With HSE, we obtain for As substituting for Sb in Ti2SbS (R3m) (1 in 16) a ΔE_sub of -0.59 eV.

Calculations on Ir4Sb4SeS3 (R3) with GGA-PBEsol yield a m_e* of 0.69 m_e.

With HISS+SOC, we obtain for CaBiO2I (No. 107) a calculated lowest direct band-gap energy E_dir of 2.812 eV.

Calculations on BaAg2SnTe2SSe (No. 1) with GGA-PBEsol yield an average distance from Te to its 2 nearest neighbors of 2.718 Å.

With LDA, we obtain for a (100) slab of RuIr5 (No. 65) (3.8-Å-thick slab) a work function of 5.32 eV.

With HSE, we obtain for a (110) film of NbWMo (about 8 Å thick ({10-10} on the underlying hexagonal axes)) a work function of 3.98 eV.

With HSEsol, we obtain for a neutral vacant S site (site 4 of 4) in HgZn5S4Se2 (No. 1) (simulation box of 24 atoms) a calculated width of the largest electronic gap close to E_F of 2.018 eV and a calculated energy gap between occupied and unoccupied states of 2.018 eV.

With GGA-PBEsol, we obtain for a (100) slab of BeAg2SnS4 (No. 82) (5.6-Å-thick slab) a specific surface energy of 0.60 J m-2.

With r2SCAN-L, we obtain for As substituting for Ge in Au3Cu2Ge (No. 123) (1 of 4 replaced) (remark: doubtful: it includes the strain energy of another functional's geometry) a ΔE_sub of 0.16 eV.

With HSE, we obtain for a (11-20) slab of ordered PbSe0.5Te0.5 (No. 160) (4.3-Å-thick slab) an electron affinity χ of 3.43 eV.

With HSE06+D3(BJ), we obtain for Pt3Pd3S11Cl (No. 1) (far configuration) a calculated width of the largest electronic gap close to E_F of 0.849 eV and a calculated energy gap between occupied and unoccupied states of 0.000 eV.

With r²SCAN, we obtain for a (100) slab of Mg2CuInS4 (No. 121) (11.2-Å-thick slab) an ionization potential (IP) of 5.15 eV.

Calculations on a (101) thin film of RhSn2 (thickness ~11 Å, Ge replacing the outermost Sn atoms) with GGA-PBEsol yield a density of electronic states g(E) within roughly 0.2 eV on either side of the Fermi level of 0.560 states/eV per atom.

Calculations on Re substituting for Cu in BaCu2O2 (No. 141) (1 of 12 replaced) with r²SCAN yield a calculated width of the largest electronic gap close to E_F of 0.604 eV and a calculated energy gap between occupied and unoccupied states of 0.604 eV.

Calculations on the (11-20) surface of TiNbC (R3m) (6.2 Å film) with HSE yield a density of electronic states g(E) within roughly 0.2 eV on either side of the Fermi level of 0.427 states/eV per atom.

With BLYP, we obtain for a (001) slab of CrNi2 (No. 139) (10.7-Å-thick slab) a density of electronic states g(E) within roughly 0.2 eV on either side of the Fermi level of 1.259 states/eV per atom.

With optB86b-vdW, we obtain for IrBi2O6 (Pc) a density of electronic states g(E) within roughly 0.4 eV on either side of the Fermi level of 0.517 states/eV per atom.

With HSE, we obtain for Nb3Mo2Co (No. 123) a cell volume per atom of 15.7 Å^3/atom.

With HSE, we obtain for a neutral vacant Y site (4-fold site) in Y5Rh2Pt (No. 69) (simulation box of 32 atoms) a density of electronic states g(E) within roughly 0.4 eV on either side of the Fermi level of 0.647 states/eV per atom.

With TM, we obtain for the (10-10) surface of SrIn5 (P6/mmm) (9.0 Å film) (remark: doubtful: it includes the strain energy of another functional's geometry) a specific surface energy of 0.75 J m-2.

With r²SCAN, we obtain for a (100) slab of GdPt2Ge2 (No. 129) (4.3-Å-thick slab) a magnetization M of 1.40 μ_B/atom.

Calculations on a (010) slab of MgCd2O3 (No. 9) (5.2-Å-thick slab) with PET-OMAD-S (machine-learned potential) yield a specific surface energy of 1.10 J m-2.

Calculations on TlBO3 (No. 167) with MACE-MPA-0 (machine-learned potential) yield a ΔH_f of -1.71 eV/atom.

Calculations on ordered Ta0.25Nb0.75As0.25P0.75 (No. 8) with LDA yield a density of electronic states g(E) within roughly 0.4 eV on either side of the Fermi level of 0.256 states/eV per atom.